Calculated properties

PBEsol predicts that a substitutional Sb impurity at the Se site in pyrite-type rhodium diselenide (6.25% Sb substitution) has a near-Fermi-level density of states (DOS, window half-width ≈ 0.4 eV) of 0.615 states/eV per atom.
PBE gives the (100) surface of YNbO4 (P21) (10.2 Å film) (remark: doubtful: it includes the strain energy of another functional's geometry) a specific surface energy of 0.9 J/m².